First-principles data

When an O atom (bonded to 2 In, 1 Ga and 1 Zn at 1.90 to 2.30 Å) in amorphous multicomponent oxide with In, Ga and Zn cations in a mole ratio of 4:2:3 (pristine structure from quench run 5) is calculated with r2SCAN with semicore states (remark: such values missed their lab check; a learned potential made the glass), the ¹⁷O quadrupole coupling C_Q (eQV_zz/h) is -2.35 MHz.
We ran HSE on an O vacancy with added H near the interface of SiO2 on Si(001) (model 2) (0.8 Å into the Si from interface 1) (remark: one site in one model; the passivant doesn't stay bonded at the defect; includes a wider rearrangement of the stack; not checked against measurements) and found that its energy released on capture of an interstitial H atom from 7.0 Å inside the Si with the Fermi level midway between the VBM and CBM of Si is 0.85 eV and its binding energy relative to interstitial H at a depth of 7.0 Å in the Si (positive if bound) with the Fermi level at the Si conduction band minimum is 0.94 eV.
When an O atom (bonded to 1 In, 1 Ga and 1 Zn; 3.29 Å from the defect) at an O vacancy (charge 0; the missing O was bonded to 1 In, 2 Ga and 1 Zn; nearest metals Ga at 1.7 Å, Ga at 1.7 Å, Zn at 1.8 Å, In at 2.7 Å and Ga at 3.2 Å) in amorphous In-Ga-Zn oxide (In:Ga:Zn = 1:3:6) is calculated with r²SCAN (remark: such values missed their lab check; a learned potential made the glass), the ¹⁷O quadrupole coupling C_Q (eQV_zz/h) is 5.88 MHz and the ηQ is 0.37.
We ran CCSD(T)//ωB97X-D3(BJ) on gaseous B(NHMe)3 (name: tris(methylamino)borane) (remark: not checked against measurements) and found that its adiabatic ionisation potential (AIP) is 8.10 eV.
We ran scalar-relativistic r2SCAN on a pair of neutral C and Lu atoms in vacuum (positive sign corresponds to δ+ on Lu, lowest electronic state obtained) and found that its dipole moment with the atoms 0.5 Å apart is 0.22 D, its dipole moment with the atoms 0.6 Å apart is 0.79 D, its dipole moment with the atoms 0.7 Å apart is -1.08 D, its dipole moment with the atoms 0.8 Å apart is -0.48 D, its dipole moment with the atoms 0.9 Å apart is 0.23 D and its dipole moment with the atoms 1 Å apart is 1.08 D.
When the gas-phase reaction ZnH(OEt) → Zn + EtOH is calculated with transition-state theory on PBE0-D3(BJ) (remark: not checked against measurements), the log10 k∞ (s⁻¹) at 200 °C is -14.5, the log10 k∞ (s⁻¹) at 300 °C is -9.6 and the log10 k∞ (s⁻¹) at 400 °C is -6.1.
When an isolated pair of neutral H and I atoms (lowest electronic state found, the interaction energy over the bare nuclei's repulsion) is calculated with scalar-relativistic r2SCAN (remark: not checked against measurements), the screening function at an interatomic distance of 0.6 Å is 0.0591, the screening function at an interatomic distance of 0.7 Å is 0.0418, the screening function at an interatomic distance of 0.8 Å is 0.0284, the screening function at an interatomic distance of 0.9 Å is 0.0180, the screening function at an interatomic distance of 1 Å is 0.0101 and the screening function at an interatomic distance of 1.1 Å is 0.00421.
We ran HSE on a nearest-neighbor Zn_Si–O_i pair in diamond cubic elemental silicon (space group Fd-3m, #227) (charge-state-specific ground-state geometry) (remark: a charge isn't stable at this strain) and found that its ΔE_form at ε_vol = -1.5% (hydrostatic), q = -1, EF at VBM is 123 meV, its ΔEf at -2% biaxial strain in the (001) plane, lowest-energy defect orientation, q = -1, EF = E_VBM is -16 meV and its formation energy at -1% strain under [110] uniaxial stress relative to the unstrained crystal, charge state -1, energetically most favourable orientation, Fermi level at the valence band maximum is -77 meV.